According to r2SCAN-D4/SMD//B3LYP-D4, the aqueous cleavage of the Si-O bond of SiF-O at a corner of the cage Si4O6, whose other corners bear H (a cluster model of SiO2) by HF2⁻ (associative attack at 1 molar etchant, with 3 more water molecules included explicitly) (remark: this method missed its lab check) has a complexation free energy at 25 °C (reactant complex minus separated reactants) of 27.4 kJ mol⁻¹, a Gibbs energy of activation Δ‡G for TS1 measured from the isolated reactants (formation of the Si-F bond, 25 °C) of 30.2 kJ mol⁻¹, a relative Gibbs energy of intermediate 1 (adduct, 25 °C, separated reactants = 0) of -14.8 kJ mol⁻¹, a G_rel of the second TS (H transfer and Si–F bond formation, 25 °C, zero at the isolated reactants) of -5.4 kJ mol⁻¹, a free energy of intermediate 2 (an adduct) with respect to the isolated reactants at 25 °C of -42.8 kJ mol⁻¹ and a ΔG of the product complex vs. separated reactants (25 °C) of -95.6 kJ mol⁻¹.

According to PBE0-D3(BJ)/SMD//B3LYP-D4, the aqueous Si(OSiH3)(OH)2-OH + F⁻ reaction (Si–O cleavage, SiO2 cluster model) (associative attack at 1 molar etchant, with 3 more water molecules included explicitly) (remark: this method missed its lab check) has a complexation free energy at 25 °C (reactant complex minus separated reactants) of 2.5 kJ mol⁻¹, a Gibbs energy of activation Δ‡G for TS1 measured from the isolated reactants (formation of the Si-F bond, 25 °C) of 51.7 kJ mol⁻¹, a Gibbs energy of the addition intermediate at 25 °C measured from the isolated reactants of 28.9 kJ mol⁻¹, a G_rel of the second TS (Si–O bond rupture with 2 H transfers, 25 °C, isolated reactants = 0) of 77.2 kJ mol⁻¹ and a ΔG of the product complex vs. separated reactants (25 °C) of 19.4 kJ mol⁻¹.

At the LC-ωPBE-D3(BJ)/SMD//B3LYP-D4 level, the aqueous cleavage of the Si-O bond of Si(OH)-O at a corner of the prism Si6O9, on the edge between its two triangles, whose other corners bear H (a cluster model of SiO2) by HF (associative attack at 1 molar etchant, with 3 more water molecules included explicitly) (remark: this method missed its lab check) shows a complexation free energy at 25 °C (reactant complex minus separated reactants) of 22.9 kJ mol⁻¹, a Gibbs energy of activation Δ‡G for TS1 measured from the isolated reactants (formation of the Si-F bond, 25 °C) of 48.7 kJ mol⁻¹, a relative Gibbs energy of intermediate 1 (adduct, 25 °C, separated reactants = 0) of 43.4 kJ mol⁻¹, a ΔG(TS2, 2 H transfers) vs. separated reactants at 25 °C of 61.8 kJ mol⁻¹, a free energy of intermediate 2 (an adduct) with respect to the isolated reactants at 25 °C of 59.2 kJ mol⁻¹ and a TS3 free energy vs. free reactants (Si-O bond rupture, 25 °C) of 65.2 kJ mol⁻¹.

At the ωB97M-V/C-PCM//B3LYP-D4 level, the aqueous cleavage of the In-O bond of In(OH)2(H2O)-OGa(OH)2(H2O) (a cluster model of an oxide of In, Ga, Zn or Sn, such as IGZO or ITO) by oxalic acid (3 additional explicit H₂O, etchant at 1 mol L⁻¹, path starting with binding of the new group at the metal center) (remark: this method missed its lab check; includes the metal's uptake of water; the metal may hold too few waters; forms with a further bridge, which can be much lower, were left out) shows a complexation free energy at 25 °C (reactant complex minus separated reactants) of 28.8 kJ mol⁻¹, a Gibbs energy of activation Δ‡G for TS1 measured from the isolated reactants (formation of the In-O bond, 25 °C) of 44.7 kJ mol⁻¹, a Gibbs free energy of the first intermediate (bond intact, new non-water ligand on the metal) relative to the separated reactants at 25 °C of -35.7 kJ mol⁻¹, a relative Gibbs energy ΔG of INT2 (bond uncleaved, incoming non-water group bound to the metal, 25 °C, separated reactants as zero) of -112.8 kJ mol⁻¹, a TS3 free energy vs. free reactants (In-O bond rupture, 25 °C) of -32.7 kJ mol⁻¹ and a ΔG of the product complex vs. separated reactants (25 °C) of -59.7 kJ mol⁻¹.

According to r2SCAN-D4/SMD//B3LYP-D4, aqueous-phase Si–C scission by HF2⁻ in the SiF3-CH(SiH3)2 cluster model of SiC or SiCO (associative attack at 1 molar etchant, with 3 more water molecules included explicitly) (remark: this method missed its lab check) has a complexation free energy at 25 °C (reactant complex minus separated reactants) of 20.8 kJ mol⁻¹, a Gibbs energy of activation Δ‡G for TS1 measured from the isolated reactants (formation of the Si-F bond, 25 °C) of 27.7 kJ mol⁻¹, a relative Gibbs energy of intermediate 1 (adduct, 25 °C, separated reactants = 0) of -12.6 kJ mol⁻¹, a G_rel of the second TS (H transfer and Si–F bond formation, 25 °C, zero at the isolated reactants) of 9.4 kJ mol⁻¹, a free energy of intermediate 2 (an adduct) with respect to the isolated reactants at 25 °C of 1.2 kJ mol⁻¹ and a Gibbs energy of the third transition state relative to the separated reactants (Si-C breaks and 3 H transfers, 25 °C) of 77.9 kJ/mol.

According to ωB97M-V/SMD//B3LYP-D4, the oxidative attack of H2O2 on the Ge–Si bond of the GeH(GeH3)2–SiH3 cluster model of SiGe in water (microsolvated by 3 additional H2O, c(etchant) = 1 mol/L, oxidation in multiple steps) (remark: this method missed its lab check) has a complexation free energy at 25 °C (reactant complex minus separated reactants) of 28.6 kJ mol⁻¹, a free energy of activation from the separated reactants to the first transition state at 25 °C (Si–O bond formation with 2 hydrogen transfers) of 106.6 kJ mol⁻¹, an intermediate Gibbs free energy w.r.t. reactants at infinite separation (unbroken bond, 25 °C) of 101.2 kJ mol⁻¹, a Gibbs energy of the second transition state relative to the separated reactants (Ge-O forms, Ge-Si breaks, O-O breaks and 2 H transfers, 25 °C) of 131.6 kJ/mol and a ΔG of the product complex vs. separated reactants (25 °C) of -393.4 kJ mol⁻¹.

According to PBE0-D3(BJ)/SMD//B3LYP-D4, Si–H oxidation in Si(GeH3)3–H (SiGe cluster model) by H2O2(aq) (microsolvated by 3 additional H2O, c(etchant) = 1 mol/L, oxidation in multiple steps) (remark: this method missed its lab check) has a complexation free energy at 25 °C (reactant complex minus separated reactants) of 25.8 kJ mol⁻¹, a Gibbs energy of the addition intermediate at 25 °C measured from the isolated reactants of 100.7 kJ mol⁻¹, a G(TS2) − G(separated reactants) at 25 °C (TS2: H–O formation, Si–H and O–O cleavage) of 133.0 kJ mol⁻¹ and a ΔG of the product complex vs. separated reactants (25 °C) of -382.5 kJ mol⁻¹.

According to ωB97M-V/C-PCM//B3LYP-D4, Si(OSiH3)(CH3)2–OSiH3 + OH⁻(aq) (Si–O cleavage, low-k SiCOH cluster model) (associative attack at 1 molar etchant, with 3 more water molecules included explicitly) (remark: this method missed its lab check) has a complexation free energy at 25 °C (reactant complex minus separated reactants) of 43.2 kJ mol⁻¹, a Gibbs energy of activation Δ‡G for TS1 measured from the isolated reactants (formation of the Si-O bond, 25 °C) of 60.7 kJ mol⁻¹, a Gibbs energy of the addition intermediate at 25 °C measured from the isolated reactants of 41.2 kJ mol⁻¹, a G_rel(TS2) at 25 °C (Si–O bond rupture, isolated reactants = 0) of 51.3 kJ mol⁻¹ and a ΔG of the product complex vs. separated reactants (25 °C) of 1.5 kJ mol⁻¹.

According to LC-ωPBE-D3(BJ)/SMD//B3LYP-D4, the aqueous cleavage of the Si-O bond of Si(OH)F2-OSiH3 (a cluster model of SiO2) by water (helped by H2PO4⁻) (3 further explicit waters, etchant at 1 mol/L, associative path) (remark: this method missed its lab check) has a complexation free energy at 25 °C (reactant complex minus separated reactants) of 4.0 kJ mol⁻¹, a Gibbs energy of activation Δ‡G for TS1 measured from the isolated reactants (formation of the Si-O bond, 25 °C) of 26.3 kJ mol⁻¹, a relative Gibbs energy of intermediate 1 (adduct, 25 °C, separated reactants = 0) of 11.9 kJ mol⁻¹, a Gibbs free energy of the second transition state (H transfer) relative to the separated reactants at 25 °C of 11.4 kJ mol⁻¹, a free energy of intermediate 2 (an adduct) with respect to the isolated reactants at 25 °C of 6.2 kJ mol⁻¹ and a ΔG(INT3, adduct) vs. separated reactants at 25 °C of 29.3 kJ mol⁻¹.

At the LC-ωPBE-D3(BJ)/SMD//B3LYP-D4 level, OH⁻-mediated Si–N bond breaking in the Si(NHSiH3)(NH2)2-NHSiH3 cluster model of silicon nitride in water (associative attack at 1 molar etchant, with 3 more water molecules included explicitly) (remark: this method missed its lab check) shows a complexation free energy at 25 °C (reactant complex minus separated reactants) of 31.8 kJ mol⁻¹, a Gibbs energy of activation Δ‡G for TS1 measured from the isolated reactants (formation of the Si-O bond, 25 °C) of 62.9 kJ mol⁻¹, a relative Gibbs energy of intermediate 1 (adduct, 25 °C, separated reactants = 0) of 37.3 kJ mol⁻¹, a Gibbs free energy of the second transition state (H transfer) relative to the separated reactants at 25 °C of 60.4 kJ mol⁻¹, a free energy of intermediate 2 (an adduct) with respect to the isolated reactants at 25 °C of 56.7 kJ mol⁻¹ and a ΔG of the product complex vs. separated reactants (25 °C) of -5.5 kJ mol⁻¹.

According to PBE0-D3(BJ)/SMD//B3LYP-D4, the aqueous cleavage of the Ge-O bond of GeH2(GeH3)-OH (a cluster model of germanium) by F⁻ (associative attack at 1 molar etchant, with 3 more water molecules included explicitly) (remark: this method missed its lab check) has a complexation free energy at 25 °C (reactant complex minus separated reactants) of 26.3 kJ mol⁻¹, a Gibbs energy of the addition intermediate at 25 °C measured from the isolated reactants of 50.7 kJ mol⁻¹ and a ΔG of the product complex vs. separated reactants (25 °C) of 38.4 kJ mol⁻¹.

According to ωB97M-V/C-PCM//B3LYP-D4, the aqueous cleavage of the Si-C bond of Si(OH)3-CH2NH2 (a cluster model of a low-k film, as made or after a plasma) by water (associative pathway in pure water, 3 extra explicit H2O) (remark: this method missed its lab check) has a complexation free energy at 25 °C (reactant complex minus separated reactants) of 6.6 kJ mol⁻¹, a Gibbs energy of activation Δ‡G for TS1 measured from the isolated reactants (formation of the Si-O bond, 25 °C) of 53.3 kJ mol⁻¹, a Gibbs energy of the addition intermediate at 25 °C measured from the isolated reactants of 24.9 kJ mol⁻¹, a Gibbs energy at 25 °C of the second transition state, where the Si–C bond is cleaved and hydrogen is transferred, referenced to infinitely separated reactants of 98.0 kJ mol⁻¹ and a ΔG of the product complex vs. separated reactants (25 °C) of -102.1 kJ mol⁻¹.

At the ωB97M-V/SMD//B3LYP-D4 level, the aqueous oxidation of the Si-B bond of Si(OH)3-BH3⁻ (a cluster model of boron-doped silicon) by peracetic acid (one-step oxidation, [etchant] = 1 M, 3 extra explicit H2O) (remark: this method missed its lab check) shows a complexation free energy at 25 °C (reactant complex minus separated reactants) of 16.2 kJ mol⁻¹, a transition-state free energy relative to infinitely separated reactants at 25 °C (Si–O and B–O bonds form as Si–B and O–O bonds break) of 105.6 kJ mol⁻¹ and a ΔG of the product complex vs. separated reactants (25 °C) of -494.2 kJ mol⁻¹.

According to DLPNO-CCSD(T)/CBS//B3LYP-D4 plus ωB97M-V/SMD solvation, the aqueous cleavage of the Si-N bond of Si(NH2)3-NHBH2 (a cluster model of SiBN) by water (3 further explicit waters, in pure water, associative path) (remark: this method missed its lab check) has a complexation free energy at 25 °C (reactant complex minus separated reactants) of 15.9 kJ mol⁻¹, a Gibbs energy of activation Δ‡G for TS1 measured from the isolated reactants (formation of the Si-O bond, 25 °C) of 87.1 kJ mol⁻¹, a relative Gibbs energy of intermediate 1 (adduct, 25 °C, separated reactants = 0) of -9.5 kJ mol⁻¹, a G_rel of the second TS (H transfer and Si–O bond formation, 25 °C, zero at the isolated reactants) of 80.5 kJ mol⁻¹, a free energy of intermediate 2 (an adduct) with respect to the isolated reactants at 25 °C of -8.3 kJ mol⁻¹ and a relative Gibbs energy of TS3 (Si-N scission and H transfer, 25 °C, separated reactants = 0) of 73.2 kJ mol⁻¹.

At the r2SCAN-D4/SMD//B3LYP-D4 level, the aqueous Si(GeH3)(OH)2-GeH3 + NH3 reaction (Si–Ge cleavage, SiGe cluster model) (associative attack at 1 molar etchant, with 3 more water molecules included explicitly) (remark: this method missed its lab check) shows a complexation free energy at 25 °C (reactant complex minus separated reactants) of 5.9 kJ mol⁻¹, a Gibbs energy of activation Δ‡G for TS1 measured from the isolated reactants (formation of the Si-N bond, 25 °C) of 46.0 kJ mol⁻¹, a relative Gibbs energy of intermediate 1 (adduct, 25 °C, separated reactants = 0) of 41.4 kJ mol⁻¹, a G(INT2) − G(separated reactants) at 25 °C (bond broken, new group on the center) of 64.0 kJ mol⁻¹, a ΔG‡ for H transfer via TS3 measured from the separated reactants at 25 °C of 58.2 kJ mol⁻¹ and a ΔG of the product complex vs. separated reactants (25 °C) of -33.3 kJ mol⁻¹.

At the ωB97M-V/SMD//B3LYP-D4 level, the aqueous cleavage of the Si-N bond of Si(CH2SiH3)(OH)2-NHSiH3 (a cluster model of SiCN) by HF with H3O⁺ (3 further explicit waters, etchant at 1 mol/L, its parts already together, associative path) (remark: this method missed its lab check) shows a complexation free energy at 25 °C (reactant complex minus separated reactants) of 16.5 kJ mol⁻¹, a Gibbs energy of activation Δ‡G for TS1 measured from the isolated reactants (formation of the Si-F bond, 25 °C) of 23.2 kJ mol⁻¹, a Gibbs energy of the addition intermediate at 25 °C measured from the isolated reactants of -11.6 kJ mol⁻¹, a G_rel(TS2) at 25 °C (Si–N bond rupture, isolated reactants = 0) of -7.0 kJ mol⁻¹ and a ΔG of the product complex vs. separated reactants (25 °C) of -71.2 kJ mol⁻¹.